Calculated properties

alpha-quartz SiO2 [P3221], B on Si's site next to a vacancy of O, charge 0, spin 1/2, about C1 symmetry, nucleus: O with 2 Si at 1.61 to 1.62 Å, 1.62 Å from the atom with the most spin, the higher in isotropic coupling's size of 2 such by PBEsol on HSE06 geometries -> isotropic ¹⁷O hyperfine coupling a -93.9 MHz, axial ¹⁷O hyperfine coupling b (A∥ = a + 2b) -7.99 MHz, quadrupole coupling eQVzz/h of ¹⁷O -5.22 MHz, net spin on the atom (in its Voronoi cell) 0.060 electrons
the reaction SiF3N(CH3)2* → SiF2N(CH3)2* + F* on Si-terminated CoSi2(111) by RPBE//rev-vdW-DF2 (remark: the saddle is mainly another motion than the bond's breaking) -> energy of the transition state relative to the gas-phase reactant 1.16 eV
amorphous In-Ga-Zn-O (In:Ga:Zn = 2:1:1), O atom (bonded to 4 In; 3.43 Å from the defect) at an O vacancy holding one H (charge +1; as H on metal; the missing O was bonded to 3 In and 1 Ga; nearest metals In at 2.0 Å, Ga at 2.0 Å, In at 2.7 Å, In at 3.3 Å and Ga at 3.6 Å) by r2SCAN (remark: not checked against measurements; a learned potential made the glass; without the cell's charged background, about 0.2 eV higher per unit of positive charge; with the core hole its sign may differ) -> initial-state O 1s binding-energy shift (relative to its element's mean in the defect-free film) -0.21 eV, initial-state O 1s binding-energy shift (relative to the same atom without the defect) -0.15 eV
HI/ε-TaN(10-11) (N-terminated surface) by detailed balance with unit sticking on RPBE//rev-vdW-DF2 (remark: the same calculation in rev-vdW-DF2 missed its lab check on binding energies; some starts fell apart, so it may be short-lived) -> log10 of the desorption rate constant in s⁻¹ (200 °C) 9.9, log10 of the desorption rate constant in s⁻¹ (300 °C) 10.8, log10 of the desorption rate constant in s⁻¹ (400 °C) 11.4
amorphous In-Ga-Zn-O (In:Ga:Zn = 1:1:2), O atom (bonded to 2 In and 2 Zn at 2.00 to 2.26 Å), melt-quench model no. 4, without defects by HSE06 on r²SCAN geometries (remark: such values missed their lab check; a learned potential made the glass) -> quadrupole coupling C_Q of ¹⁷O 4.40 MHz
the aqueous cleavage of the Si-O bond of Si(OH)2-O in the ring Si(OH)2O(SiH2O)4 (a cluster model of SiO2) by HF2⁻, 3 further explicit waters, etchant at 1 mol/L, associative path by r²SCAN-D4/SMD//B3LYP-D4 (remark: this method missed its lab check) -> Gibbs energy of the product complex relative to the separated reactants (25 °C) -1.4 kJ/mol
bare Cu(111) surface relative to amorphous SiO₂ with 4.1 OH nm⁻², initial uptake of tetrakis(tert-butoxo)hafnium after the inhibitor bis(dimethylamino)dimethylsilane (100 Pa; a layer with a one-molecule gap in each cell wherever it stays), 10 Pa precursor partial pressure by transition-state theory on optB88-vdW//r²SCAN+rVV10 (no better than guessing on published processes) (remark: r2SCAN+rVV10 missed its lab check on sticking probabilities; first steps on ideal surfaces, not a film's selectivity; one patch of a glass that a learned potential made; the slab has a lower form; this approach missed its lab check on selectivity; uptake on SiO2 may be too high) -> log10 of the uptake rate on Cu(111) over that on SiO2 (150 °C) -0.5
alpha-Al2O3 [R-3c], interstitial Cu, charge +3, spin 1, about S6 symmetry, nucleus: O with 4 Al at 1.91 to 2.12 Å and 1 Cu at 1.92 Å, 1.92 Å from the atom with the most spin, mean of 6 alike by HSE06 -> principal ¹⁷O hyperfine value (smallest in size) -3.66 MHz, principal ¹⁷O hyperfine value (middle in size) -3.74 MHz, principal ¹⁷O hyperfine value (largest in size) -48.3 MHz, core-polarization part of the isotropic ¹⁷O hyperfine coupling 11.7 MHz
boron nitride [F-43m], F on the N site, neutral point defects, number density 1·10²⁰ cm⁻³ by r²SCAN + T-matrix and Boltzmann transport (remark: this method missed its lab check; rough, as a distortion around the defect is nearly unstable) -> lattice thermal conductivity at 200 K 464 W/(m K), lattice thermal conductivity at 400 K 293 W/(m K), lattice thermal conductivity at 600 K 250 W/(m K)
incoming C atom adsorbed on Ru(0001) with 9.8 CO per nm² already on the surface, simulation cell of 1.02 nm² in the surface plane by RPBE//rev-vdW-DF2 (remark: the same calculation in rev-vdW-DF2 missed its lab check on clean surfaces) -> formation energy (against CH4(g) and H2(g)) 2.17 eV, change in adsorption energy from the clean surface (positive if weaker) 0.72 eV
gaseous PI2, name: phosphorus diiodide by ωB97X-D3(BJ) -> Hirshfeld charge on the P atom 0.05 e, Hirshfeld charge on each I atom -0.02 e, Hirshfeld spin population on the P atom 0.74, Hirshfeld spin population on each I atom 0.13
the product complex of the gas-phase reaction MoO2Br2 + Si(OSiH3)3 → MoOBr2 + Si(O)(OSiH3)3, doublet; second reactant: a molecular model of an E′ centre, which is a threefold Si with an unpaired electron; surface modeled: silica by r²SCAN-D4//ωB97X-D3(BJ) (remark: not checked against measurements) -> enthalpy at 298 K relative to the separated reactants -282.8 kJ/mol
SiCl₂F₂* → SiClF₂* + Cl* step on the Si-terminated IrSi(011) slab (axes b < a < c) by harmonic transition-state theory on rev-vdW-DF2 (remark: this method missed its lab check on barriers) -> log10 of the forward rate constant in s⁻¹ (200 °C) 4.9, log10 of the forward rate constant in s⁻¹ (300 °C) 6.2, log10 of the forward rate constant in s⁻¹ (400 °C) 7.0, log10 of the backward rate constant in s⁻¹ (300 °C, per site at unit coverages) -7.5, log10 of the reaction probability per collision from the gas (300 °C) -7.0
Co(0001) slab with a CO adsorbate layer, simulation cell of 0.85 nm² in the surface plane by r²SCAN+rVV10//rev-vdW-DF2 (remark: not checked against measurements; a forced packing, past saturation; its magnetic state may differ from rev-vdW-DF2's) -> mean adsorption energy per adsorbate (negative if bound) (15.3 per nm²) -1.23 eV
Mo:HfO₂, monoclinic P21/c, with Mo on 12.5% and compensating vacancies on 6.25% of the cation sites, fully relaxed, single Hf₂₆Mo₄O₆₄ SQS by r²SCAN+rVV10 -> density 9.233 g/cm³, effective polar phonon frequency 334 cm-1
gas-phase insertion reaction of SiH₂ with NiCl₂ giving Ni(SiH₂Cl)Cl by PW6B95-D3(BJ) on a saddle from the learned potential OrbMol-v2 (remark: not checked against measurements; DFT didn't confirm this saddle) -> transition-state electronic energy relative to the separated reactants (singlet path) 49.0 kJ/mol
non-crystalline In₂O₃, In atom (with a share of the trapped electrons; neighbours O at 2.10, 2.17, 2.25, 2.28 and 2.37 Å; nearest metal In at 2.94 Å; 5.31 Å from the defect) at interstitial H (charge -1; as a hydroxyl; nearest metals In at 2.5 Å, In at 2.5 Å, In at 2.6 Å, In at 2.8 Å and In at 2.8 Å) by r2SCAN (remark: not checked against measurements; a learned potential made the glass; it may ionize in a larger cell; metals trap two of the electrons, and in HSE06 such forms are almost never as stable as charge +1; includes a lasting rearrangement of the glass; without the cell's charged background, about 0.2 eV higher per unit of positive charge; with the core hole its sign may differ) -> initial-state In 1s binding-energy shift (relative to its element's mean in the defect-free film) 0.21 eV, initial-state In 1s binding-energy shift (relative to the same atom without the defect) 0.72 eV
dissociation of adsorbed COH into CO* and H* on Si-terminated t-WSi₂(112) (tetragonal) by harmonic transition-state theory on r²SCAN+rVV10//rev-vdW-DF2 (remark: the same calculation in rev-vdW-DF2 missed its lab check on barriers) -> log10 of the forward rate constant in s⁻¹ (200 °C) 5.2, log10 of the forward rate constant in s⁻¹ (300 °C) 6.5, log10 of the forward rate constant in s⁻¹ (400 °C) 7.5
adsorbate-free Mo(110), Cl atom (in Cl2Ti; bonded to Ti, and to Mo of the surface) of the adsorbed product of the step TiCl3* → TiCl2* + Cl* (earlier: TiCl4 dissociates at its bond to Cl), adsorbate coverage of 0.89 per nm² by r²SCAN ΔSCF on r²SCAN+rVV10 geometries (remark: not checked against measurements; the product may have lower forms) -> core-level Cl 2p3/2 binding-energy shift (relative to Cl bonded to Ti in gaseous TiCl4, after adding the adsorbate-free surface's work function) -2.41 eV, initial-state part of the Cl 2p3/2 shift (relative to Cl bonded to Ti in gaseous TiCl4, after adding the adsorbate-free surface's work function) -0.04 eV, final-state (screening) part of the Cl 2p3/2 shift (relative to Cl bonded to Ti in gaseous TiCl4, after adding the adsorbate-free surface's work function) -2.37 eV
interstitial fluorine in amorphous indium gallium zinc oxide (In:Ga:Zn = 2:3:1), site occupied as fluoride at defect charge -1, F bound 1.99 Å from Ga and 2.10 Å from In, electron chemical potential at the CBM, ½F₂ reference state by DD-PBE0 (remark: a learned potential made the glass; not checked against measurements; one site in one model) -> formation energy (charge -1) -3.42 eV
porous OSG (SiCOH) with CH3/Si = 2/3 (Si₂₇C₁₈O₄₅H₅₄ cell), reaction Si-O + NH3 → Si-NH2 + H-O of one molecule with one Si-O bond, one typical bond, r = 1.62 Å, θ(Si–O–Si) = 141°, nearest neighbors of attacked Si: 3 O and 1 C, of leaving O: 2 Si by r²SCAN+rVV10 (remark: this method missed its lab check on reaction energies; the glass is a bond-switching model) -> free energy of reaction (each gas at 1 bar, 25 °C) 1.11 eV, free energy of reaction (each gas at 1 bar, 400 °C) 1.69 eV, free energy of reaction (each gas at 1 bar, 900 °C) 2.42 eV
thermal ALD of Rh on Rh(111) from Rh(EtCp)(chd), then H2O, doses: 10 Pa for 2 s then 100 Pa for 10 s, with 5 s purges, chd: 1,3-cyclohexadiene by a mean-field microkinetic model on r²SCAN+rVV10//rev-vdW-DF2 (worse than guessing on published processes) (remark: this model missed its lab check; the model has no sink for the precursor's carbon, so any that stays limits growth; the slab's lower magnetic state isn't used; no growth of Rh, with solid C favoured; that may be false, as this functional puts deposition too far uphill) -> net Rh growth per cycle (100 °C) 0.00 atoms/nm², net Rh growth per cycle (200 °C) 0.00 atoms/nm², net Rh growth per cycle (300 °C) 0.00 atoms/nm²
planar layered-hexagonal ZnO, constrained flat, in-plane cell vectors of the wurtzite phase's (0001) plane scaled by +2% biaxial strain by LDA (remark: not checked against measurements) -> energy relative to the wurtzite film 166.5 meV per formula unit
BPSG with an atomic ratio B:P:Si = 3:2:14 (modeled as Si₂₈B₆P₄O₇₅), reaction B-O + HF → B-F + H-O of one molecule with one B-O bond, for one 1.36 Å B–O bond chosen for a low-energy transition state, attacked B bonded to 3 O, leaving O bonded to 1 B and 1 Si with a bond angle of 139° by r²SCAN on r²SCAN+rVV10 geometries (remark: the same calculation in r2SCAN+rVV10 missed its lab check on reaction energies; the glass is a bond-switching model; the attacked bond doesn't fully break) -> reaction energy (from the free gas and the empty glass, negative if favourable) -0.18 eV
diamond cubic elemental silicon, B–In complex (B_Si–In_Si), ground-state configuration in each charge state by r2SCAN -> relaxation volume (charge -1, Fermi level at the valence band top) -5.0 Å³, relaxation volume (charge -1, Fermi level at the conduction band bottom) -2.2 Å³, slope of the formation energy with tensile biaxial strain in the (001) plane (charge -1, Fermi level at the valence band top) 38 meV/%, slope of the formation energy with tensile strain under uniaxial stress along [110] (charge -1, Fermi level at the valence band top, minimum over orientations) 1 meV/%, slope of the formation energy with tensile strain under uniaxial stress along [110] (charge -1, Fermi level at the valence band top, maximum over orientations) 34 meV/%
amorphous InGaZnO4, O atom (neighbours Zn at 1.96 Å (which has 5 O), In at 2.04 Å (5 O), In at 2.13 Å (6 O)), defect-free, quenched sample 1, rearranged to a lower form, 1 eV broadening, energy scale calibrated to ZnO's measured peak by LAK with a full core hole on r²SCAN geometries (remark: not checked against measurements; a learned potential made the glass) -> peak cross-section of the O K-edge absorption (1st of 2 peaks) 0.97 Mb, peak cross-section of the O K-edge absorption (2nd of 2 peaks) 0.69 Mb
C vacancy (V_C) near the interface of SiO₂ with the polar basal faces of 4H-SiC, 5.8 Å from interface 2 toward the 4H-SiC bulk, C face (000-1) of 4H-SiC in contact with SiO₂, Si-coordinated site, CN = 4 by HSE06 (remark: one site in one model; a metastable level; this method missed its lab check; includes rebonding) -> vertical level above valence band of 4H-SiC (charge 0 to -1) 3.32 eV, relaxation energy after the vertical transition (charge 0 to -1) 0.59 eV, vertical level above valence band of 4H-SiC (charge -1 to 0) 1.97 eV, relaxation energy after the vertical transition (charge -1 to 0) 0.76 eV, mass-weighted displacement ΔQ between the charge states (0/-1) 5.0 amu^½ Å
cubic boron monoarsenide [F-43m], P in an interstitial position, -1 charge state, 1 × 10²⁰ defects per cm³, excluding phonon scattering by free carriers by r²SCAN + T-matrix and Boltzmann transport (remark: this method missed its lab check on dopants that give free carriers) -> lattice thermal conductivity at 300 K (with only the defect's force-constant change, as if it had no mass) 133 W/(m K)
CHOH adsorbate on the Al/Co-terminated CoAl(110) facet by r²SCAN+rVV10//rev-vdW-DF2 (remark: the same calculation in rev-vdW-DF2 missed its lab check; some starts fell apart, so it may be short-lived; the slab's lower magnetic state isn't used) -> formation energy (against CH4(g), H2O(g) and H2(g)) 1.36 eV
β-gallium sesquioxide [C2/m], N–Ti complex (N_O–Ti_Ga), ground-state configuration in each charge state by HSE06 (remark: not checked against measurements) -> relaxation volume (charge 0) 2.4 Å³, slope of the formation energy with tensile biaxial strain in the (001) plane (charge 0) -49 meV/%, slope of the formation energy with tensile strain under uniaxial stress along [100] (charge 0) -17 meV/%
Mg-substituted wurtzite ZnO (50% cation-site substitution), (0001) film, -3% biaxial strain, Zn₂₄Mg₂₄O₄₈ SQS cell, homogeneous polarization switching via the h-BN-like structure by LDA (remark: not checked against measurements) -> switching barrier 368.0 meV per formula unit, energy of the reversed state relative to the start, with the dopants left in place -0.1 meV per formula unit
Ta [Im-3m], Ni migration by the interstitial mechanism by RPBE on r²SCAN geometries (remark: not checked against measurements; activation energies built on it missed their lab check) -> migration barrier (in all three dimensions) 0.07 eV